Computed values

crystal & system & functional & remark & log10(θ) at adsorption-desorption equilibrium for the intact molecule, 250 °C, reactions ignored \\
\hline
amorphous Al$_2$O$_3$ with 7.2 OH/nm² & Mo(C6H6)2 adsorbed on a full inhibitor layer of aniline (bound by aniline + OH* → C6H6N* + H2O; 4.5 per nm²), less one molecule per cell,, 10 Pa gas pressure, 1.11 nm² cell & transition-state theory on HSE06-D3(BJ)//r2SCAN+rVV10 & not checked against measurements; a structure isn't fully relaxed; one patch of a glass that a learned potential made; the slab has a lower form; with estimated vibrations & -6.1 \\
amorphous SiO2 with 4.1 OH per nm² & bis(tert-butylimido)bis(dimethylamido)molybdenum adsorbed on a full inhibitor layer of butylphosphonic acid (bound by BuPO3H2 + OH* → PC4H10O3* + H2O; 3.4 per nm²), less one molecule per cell,, 1.45 nm² cell, gas at 10 Pa & transition-state theory on r2SCAN+rVV10 & not checked against measurements; one patch of a glass that a learned potential made; the slab has a lower form; with estimated vibrations & -7.0 \\
W (110), bare & Mo(CO)6 adsorbed on a full inhibitor layer of butylphosphonic acid (bound by BuPO3H2 → PC4H10O3* + ½ H2; 5.4 per nm²), less one molecule per cell,, 10 Pa gas pressure, 1.48 nm² cell & transition-state theory on optB88-vdW//r2SCAN+rVV10 & not checked against measurements; the reference layer relaxed to a lower form; with estimated vibrations & -6.5 \\
amorphous Si3N4 with 4.3 NH2 and 4.3 NH per nm² & Hf(NO3)4 adsorbed on a full inhibitor layer of acetic acid (bound by AcOH + NH2* → C2H3O2* + NH3; 4.3 per nm²), less one molecule per cell,, 1.16 nm² cell, gas at 10 Pa & transition-state theory on HSE06-D3(BJ)//r2SCAN+rVV10 & not checked against measurements; one patch of a glass that a learned potential made; the slab has a lower form; with estimated vibrations & -5.5 \\
Ru (0001), bare & tetrakis(dimethylamido)hafnium adsorbed on a full inhibitor layer of aniline (bound by aniline → C6H6N* + ½ H2; 1.9 per nm²), less one molecule per cell,, 10 Pa gas pressure, 1.57 nm² cell & transition-state theory on rev-vdW-DF2//r2SCAN+rVV10 & not checked against measurements; with estimated vibrations & 0.0 \\
amorphous HfO$_2$ with 6.7 OH/nm² & (cyclopentadienyl)tris(dimethylamido)hafnium adsorbed on a full inhibitor layer of ethanol (bound by EtOH + OH* → C2H5O* + H2O; 5.9 per nm²), 10 Pa gas pressure, 1.19 nm² cell & transition-state theory on HSE06-D3(BJ)//r2SCAN+rVV10 & not checked against measurements; one patch of a glass that a learned potential made; with estimated vibrations & -7.9 \\